DFT-r2SCAN gives monoclinic La2InGa2 in C2/m a ρλ figure of merit along the worst transport axis of 80.0 ×10⁻¹⁶ Ω m².
DFT-r2SCAN predicts that orthorhombic Sc2TiNiIr2Al3 in Amm2 has a ρλ figure of merit along the worst transport axis of 24.1 ×10⁻¹⁶ Ω m².
DFT-r2SCAN predicts that orthorhombic ScMgGaAl in Pmmm has a ρλ figure of merit along the worst transport axis of 16.4 ×10⁻¹⁶ Ω m².
DFT-r2SCAN predicts that tetragonal SrY4Ag5 in P4/mmm has a ρλ figure of merit along the worst transport axis of 25.9 ×10⁻¹⁶ Ω m².
DFT-r2SCAN gives rhombohedral Y2PtAl6Ge4 in R-3m a ρλ figure of merit along the worst transport axis of 112 ×10⁻¹⁶ Ω m².
DFT-r2SCAN predicts that Hf2Rh2Al in Immm has a ρλ figure of merit along the worst transport axis of 25.0 ×10⁻¹⁶ Ω m².
r²SCAN+U predicts that CoSc2IrO8 in Cmmm has a ρλ figure of merit along the worst transport axis of 74.4 ×10⁻¹⁶ Ω m² and a current spin polarisation P of -67 %.
DFT-r2SCAN gives tetragonal Ir4Zn in I4/m a ρλ figure of merit along the worst transport axis of 17.8 ×10⁻¹⁶ Ω m².
DFT-r2SCAN predicts that TaMnNiPt in Pmmm has a ρλ figure of merit along the worst transport axis of 20.5 ×10⁻¹⁶ Ω m² and a current spin polarisation P of -61 %.
DFT-r2SCAN gives Ti6P2N in C2/m a ρλ figure of merit along the worst transport axis of 36.7 ×10⁻¹⁶ Ω m².
DFT-r2SCAN predicts that Ba2Sr3InAl5 in P-6m2 has a ρλ figure of merit along the worst transport axis of 33.4 ×10⁻¹⁶ Ω m².
DFT-r2SCAN predicts that La2Pd5 in Cccm has a ρλ figure of merit along the worst transport axis of 57.5 ×10⁻¹⁶ Ω m².
DFT-r2SCAN gives orthorhombic Hf4ZnC2 in Cmcm a ρλ figure of merit along the worst transport axis of 39.0 ×10⁻¹⁶ Ω m².
DFT-r2SCAN predicts that tetragonal La2Rh3AlSi4 in P-4m2 has a ρλ figure of merit along the worst transport axis of 33.9 ×10⁻¹⁶ Ω m².
DFT-r2SCAN predicts that YSc3Ir2 in Pmc21 has a ρλ figure of merit along the worst transport axis of 27.8 ×10⁻¹⁶ Ω m².
DFT-r2SCAN predicts that rhombohedral CaCoGa2 in R-3m has a ρλ figure of merit along the worst transport axis of 133 ×10⁻¹⁶ Ω m².